Calculated properties

According to transition-state theory on r²SCAN+rVV10, a single Cu adatom on Al(111) with Pb in a quarter of its top layer (remark: not checked against measurements; the adatom is metastable, as it's lower once it enters or rearranges the surface; the added element's arrangement is assumed) has a jump rate per path along the easiest diffusion direction at 25 °C of 0.24 s⁻¹, a jump rate per path along the easiest diffusion direction at 100 °C of 110 s⁻¹, a jump rate per path along the easiest diffusion direction at 250 °C of 120000 s⁻¹ and a jump rate per path along the easiest diffusion direction at 400 °C of 5.6e+06 s⁻¹.
According to transition-state theory on HSE06//r²SCAN+rVV10 with r²SCAN+rVV10's prefactor, an isolated Ag atom adsorbed on the basal plane of single-layer 1T-PtS₂ (remark: the same calculation in r2SCAN+rVV10 missed its lab check on barriers; the program warned about an electronic state; may depend on the cell and k-mesh) has a jump rate per path along the easiest diffusion direction at 25 °C of 8.6e+08 s⁻¹, a jump rate per path along the easiest diffusion direction at 100 °C of 3.8e+09 s⁻¹, a jump rate per path along the easiest diffusion direction at 250 °C of 2.1e+10 s⁻¹ and a jump rate per path along the easiest diffusion direction at 400 °C of 5.4e+10 s⁻¹.
At the transition-state theory on r²SCAN+rVV10 level, one adsorbed Rh atom on an Os(0001) substrate (remark: this method missed its lab check on barriers) shows a jump rate per path along the easiest diffusion direction at 25 °C of 6400 s⁻¹, a jump rate per path along the easiest diffusion direction at 100 °C of 370000 s⁻¹, a jump rate per path along the easiest diffusion direction at 250 °C of 3.8e+07 s⁻¹ and a jump rate per path along the easiest diffusion direction at 400 °C of 4.9e+08 s⁻¹.
At the transition-state theory on rev-vdW-DF2 with r²SCAN+rVV10's prefactor level, a single Mn adatom on monolayer WSe2 under 3% of biaxial tension (remark: the same calculation in r2SCAN+rVV10 missed its lab check on barriers; a closer site of lower spin may have been missed) shows a jump rate per path along the easiest diffusion direction at 25 °C of 1.3e+10 s⁻¹, a jump rate per path along the easiest diffusion direction at 100 °C of 4e+10 s⁻¹ and a jump rate per path along the easiest diffusion direction at 250 °C of 1.5e+11 s⁻¹.
According to transition-state theory on r²SCAN+rVV10 with rev-vdW-DF2's prefactor, Si/RuO₂(110) (single adatom, bare surface) (remark: this method missed its lab check on barriers; the slab's magnetism may be an artefact) has a jump rate per path along the easiest diffusion direction at 25 °C of 2900 s⁻¹, a jump rate per path along the easiest diffusion direction at 100 °C of 190000 s⁻¹, a jump rate per path along the easiest diffusion direction at 250 °C of 2.2e+07 s⁻¹ and a jump rate per path along the easiest diffusion direction at 400 °C of 3.1e+08 s⁻¹.
At the transition-state theory on PBEsol level, a single Cl adatom on Mo(100) (remark: the same calculation in r2SCAN+rVV10 missed its lab check on barriers; only a scale, as the barrier is under 3 kT) shows a jump rate per path along the easiest diffusion direction at 250 °C of 1.5e+11 s⁻¹ and a jump rate per path along the easiest diffusion direction at 400 °C of 2.8e+11 s⁻¹.
According to transition-state theory on r²SCAN+rVV10, Re adatom on adsorbate-free, siloxane-terminated α-quartz SiO₂(0001), single-adatom limit (remark: this method missed its lab check on barriers; the search for paths was incomplete; the adatom is metastable, as it's lower once it enters or rearranges the surface; the prefactor is assumed, and may be tenfold off; only a scale, as the barrier is under 3 kT) has a jump rate per path along the easiest diffusion direction at 25 °C of 1.5e+12 s⁻¹, a jump rate per path along the easiest diffusion direction at 100 °C of 2.5e+12 s⁻¹, a jump rate per path along the easiest diffusion direction at 250 °C of 4.9e+12 s⁻¹ and a jump rate per path along the easiest diffusion direction at 400 °C of 7.5e+12 s⁻¹.
At the transition-state theory on RPBE with r²SCAN+rVV10's prefactor level, one adsorbed O atom on an Ag(100) substrate (remark: the same calculation in r2SCAN+rVV10 missed its lab check on barriers) shows a jump rate per path along the easiest diffusion direction at 25 °C of 64 s⁻¹, a jump rate per path along the easiest diffusion direction at 100 °C of 9600 s⁻¹, a jump rate per path along the easiest diffusion direction at 250 °C of 2.9e+06 s⁻¹ and a jump rate per path along the easiest diffusion direction at 400 °C of 6.8e+07 s⁻¹.
At the transition-state theory on RPBE with PBEsol's prefactor level, a single Co adatom on Cu(111) with Mo in a quarter of its top layer (remark: not checked against measurements; functionals disagree on its spin; the added element's arrangement is assumed) shows a jump rate per path along the easiest diffusion direction at 25 °C of 22000 s⁻¹, a jump rate per path along the easiest diffusion direction at 100 °C of 940000 s⁻¹, a jump rate per path along the easiest diffusion direction at 250 °C of 6.6e+07 s⁻¹ and a jump rate per path along the easiest diffusion direction at 400 °C of 7e+08 s⁻¹.
At the transition-state theory on rev-vdW-DF2 level, a single Mo adatom on monolayer h-BN under 3% of biaxial tension (remark: the same calculation in r2SCAN+rVV10 missed its lab check on barriers; a barrier under about 0.01 eV isn't resolved; the prefactor is assumed, and may be tenfold off; only a scale, as the barrier is under 3 kT) shows a jump rate per path along the easiest diffusion direction at 25 °C of 5.1e+12 s⁻¹, a jump rate per path along the easiest diffusion direction at 100 °C of 6.7e+12 s⁻¹, a jump rate per path along the easiest diffusion direction at 250 °C of 9.8e+12 s⁻¹ and a jump rate per path along the easiest diffusion direction at 400 °C of 1.3e+13 s⁻¹.
At the transition-state theory on r²SCAN+rVV10 with RPBE's prefactor level, a single Fe adatom on Ni(100) (remark: this method missed its lab check on barriers) shows a jump rate per path along the easiest diffusion direction at 25 °C of 1.8 s⁻¹, a jump rate per path along the easiest diffusion direction at 100 °C of 530 s⁻¹, a jump rate per path along the easiest diffusion direction at 250 °C of 350000 s⁻¹ and a jump rate per path along the easiest diffusion direction at 400 °C of 1.3e+07 s⁻¹.
According to transition-state theory on RPBE with rev-vdW-DF2's prefactor, Si/RuAl(110) (single adatom, bare surface) (remark: the same calculation in r2SCAN+rVV10 missed its lab check on barriers) has a jump rate per path along the easiest diffusion direction at 25 °C of 9.3e-08 s⁻¹, a jump rate per path along the easiest diffusion direction at 100 °C of 0.00099 s⁻¹, a jump rate per path along the easiest diffusion direction at 250 °C of 39 s⁻¹ and a jump rate per path along the easiest diffusion direction at 400 °C of 14000 s⁻¹.
According to transition-state theory on r²SCAN+rVV10, a single Ge adatom on bare InP(110) (remark: this method missed its lab check on barriers) has a jump rate per path along the easiest diffusion direction at 25 °C of 2.4e+06 s⁻¹, a jump rate per path along the easiest diffusion direction at 100 °C of 4e+07 s⁻¹, a jump rate per path along the easiest diffusion direction at 250 °C of 1e+09 s⁻¹ and a jump rate per path along the easiest diffusion direction at 400 °C of 5.9e+09 s⁻¹.
According to transition-state theory on r²SCAN+rVV10, an isolated Pt atom on a graphene sheet under 3% in-plane biaxial tensile strain (remark: this method missed its lab check on barriers) has a jump rate per path along the easiest diffusion direction at 25 °C of 1.6e+09 s⁻¹, a jump rate per path along the easiest diffusion direction at 100 °C of 6.8e+09 s⁻¹, a jump rate per path along the easiest diffusion direction at 250 °C of 3.5e+10 s⁻¹ and a jump rate per path along the easiest diffusion direction at 400 °C of 8.6e+10 s⁻¹.
According to transition-state theory on r²SCAN+rVV10, a single In adatom on Nb(110) (remark: this method missed its lab check on barriers; only a scale, as the barrier is under 3 kT) has a jump rate per path along the easiest diffusion direction at 250 °C of 6.9e+10 s⁻¹ and a jump rate per path along the easiest diffusion direction at 400 °C of 1.3e+11 s⁻¹.
According to transition-state theory on r²SCAN+rVV10 with PBEsol's prefactor, an isolated Al adatom on strained Rh(111) (in-plane ε_xx = ε_yy = −3%) (remark: not checked against measurements; the slab's magnetism may be an artefact) has a jump rate per path along the easiest diffusion direction at 25 °C of 4.9e+09 s⁻¹, a jump rate per path along the easiest diffusion direction at 100 °C of 1.8e+10 s⁻¹ and a jump rate per path along the easiest diffusion direction at 250 °C of 8.4e+10 s⁻¹.
According to transition-state theory on r²SCAN+rVV10 with rev-vdW-DF2's prefactor, Zr/β-Mo₂N(001) (single adatom, clean surface) (remark: this method missed its lab check on barriers; the slab's magnetism may be an artefact) has a jump rate per path along the easiest diffusion direction at 25 °C of 0.088 s⁻¹, a jump rate per path along the easiest diffusion direction at 100 °C of 41 s⁻¹, a jump rate per path along the easiest diffusion direction at 250 °C of 45000 s⁻¹ and a jump rate per path along the easiest diffusion direction at 400 °C of 2.2e+06 s⁻¹.
According to transition-state theory on rev-vdW-DF2 with r²SCAN+rVV10's prefactor, an isolated Co atom adsorbed on the basal plane of single-layer 1T-HfSe₂ (remark: the same calculation in r2SCAN+rVV10 missed its lab check on barriers; functionals disagree on its spin) has a jump rate per path along the easiest diffusion direction at 25 °C of 0.0027 s⁻¹, a jump rate per path along the easiest diffusion direction at 100 °C of 3.1 s⁻¹, a jump rate per path along the easiest diffusion direction at 250 °C of 9700 s⁻¹ and a jump rate per path along the easiest diffusion direction at 400 °C of 840000 s⁻¹.
At the transition-state theory on PBEsol with r²SCAN+rVV10's prefactor level, one adsorbed Pd atom on an Ru(0001) substrate (remark: the same calculation in r2SCAN+rVV10 missed its lab check on barriers) shows a jump rate per path along the easiest diffusion direction at 25 °C of 3.3e+09 s⁻¹, a jump rate per path along the easiest diffusion direction at 100 °C of 1.2e+10 s⁻¹ and a jump rate per path along the easiest diffusion direction at 250 °C of 5.1e+10 s⁻¹.
At the transition-state theory on r²SCAN+rVV10 level, Ga/MgO(100) (single adatom, bare surface) (remark: this method missed its lab check on barriers; only a scale, as the barrier is under 3 kT) shows a jump rate per path along the easiest diffusion direction at 250 °C of 1e+11 s⁻¹ and a jump rate per path along the easiest diffusion direction at 400 °C of 1.8e+11 s⁻¹.
At the transition-state theory on r²SCAN+rVV10 level, one Zn adatom on H/Si(100)-(2×1) with H–Si–Si–H dimers (remark: this method missed its lab check on barriers) shows a jump rate per path along the easiest diffusion direction at 25 °C of 5.7e+09 s⁻¹, a jump rate per path along the easiest diffusion direction at 100 °C of 2.5e+10 s⁻¹, a jump rate per path along the easiest diffusion direction at 250 °C of 1.4e+11 s⁻¹ and a jump rate per path along the easiest diffusion direction at 400 °C of 3.6e+11 s⁻¹.
According to transition-state theory on RPBE with r²SCAN+rVV10's prefactor, a single Ir adatom on Pt(111) under 3% of biaxial compression (remark: not checked against measurements) has a jump rate per path along the easiest diffusion direction at 25 °C of 4.4e+08 s⁻¹, a jump rate per path along the easiest diffusion direction at 100 °C of 2.2e+09 s⁻¹, a jump rate per path along the easiest diffusion direction at 250 °C of 1.4e+10 s⁻¹ and a jump rate per path along the easiest diffusion direction at 400 °C of 3.8e+10 s⁻¹.